Calculated properties

An O atom (bonded to 2 Ga and 1 Zn; 3.42 Å from the defect) at interstitial H (charge -1; as H on metal; nearest metals Ga at 1.5 Å, Zn at 2.8 Å, Zn at 2.9 Å, Ga at 3.1 Å and Ga at 3.2 Å) in amorphous Ga-Zn oxide (Ga:Zn = 1:1) was studied in HSE06 on r2SCAN geometries (remark: such values missed their lab check; a learned potential made the glass; usually not the lowest form at this charge), where its C_Q(¹⁷O) equals 6.41 MHz.

Within r2SCAN+rVV10, the band of the symmetric Mo-F stretch of F bonded to Ir and Mo (mixed with the Ir-Mo stretch of Mo bonded to five F and Ir; skeletal bend at Mo bonded to five F and Ir; the lower in wavenumber of 2 such; one mode per cell) at the reacting site after the step MoF6 → MoF5* + F* on bare Ir(111) (1.0 nm² cell) (remark: the product may have lower forms) is found to have an average bond length for the stretching mode of 2.142 Å, a longitudinal Cartesian force constant between the bonded atoms of 1.8 eV/Å² and a contribution of the assigned motion to the band of 40 %.